Simulation summary

Q: What does DFT-PBE give for NaAgSn (P63/mmc)?
A: The density of states within about 0.2 eV of the Fermi energy is 0.391 states/eV per atom.

Task: estimate the rSCAN result for TiNbAlC (P-6m2) (+0.8% biaxial strain in the (0001) plane).
Answer: density of states within about 0.2 eV of the Fermi energy 0.331 states/eV per atom

Q: What does DFT-PBEsol give for Sn2Cu3Ag3 (Pmm2) (+1.5% equibiaxial strain in (001), other strain components zero)?
A: The density of states within about 0.2 eV of the Fermi energy is 0.265 states/eV per atom, the energy relative to the unstrained structure is 4.857 meV atom⁻¹ and the half-trace of the in-plane stress tensor (compression negative) is 3.301 GPa.

Task: estimate the DFT-PBE result for SnCd3Se2Te2 (P4mm) (+0.8% uniaxial strain along [110]).
Answer: density of states within about 0.2 eV of the Fermi energy 0.252 states/eV per atom

Q: What does DFT-PBEsol give for a nanosheet of indium(III) telluride (In2Te3)?
A: The density of states within about 0.2 eV of the Fermi energy is 0.398 states/eV per atom.

Q: What does LAK give for V2RuCoSi2 (R-3m)?
A: The density of states within about 0.2 eV of the Fermi energy is 0.842 states/eV per atom.

Q: What does DFT-PBEsol give for silver orthoborate (Ag3BO3) (R32) (remark: doubtful: the average over energy may be far from the value at the Fermi level itself, and can even change the other way)?
A: The density of states within about 0.2 eV of the Fermi energy is 0.240 states/eV per atom.

Task: estimate the PBE+D3(BJ) result for ReSeTe (P-6m2).
Answer: density of states within about 0.2 eV of the Fermi energy 0.862 states/eV per atom, spin polarisation in the vicinity of the Fermi level 13.58 % and largest single-site spin moment (m_max) 0.514 μB

Q: What does DFT-PBE give for Co4HfSc (F-43m)?
A: The density of states within about 0.2 eV of the Fermi energy is 1.105 states/eV per atom.

Task: estimate the DFT-r2SCAN result for PtNi3Ge2Si2 (Pm) (+2% uniaxial strain along [001]).
Answer: density of states within about 0.2 eV of the Fermi energy 0.301 states/eV per atom

Task: estimate the WC result for α′-InAg3 (Pm-3m) ((111)-plane biaxial strain: +1.6%).
Answer: density of states within about 0.2 eV of the Fermi energy 0.319 states/eV per atom and average electron speed at the Fermi level 11.64 10⁵ m/s

Q: What does MS2 give for NbBiPb2O6 (P4/mmm)?
A: The density of states within about 0.2 eV of the Fermi energy is 0.194 states/eV per atom.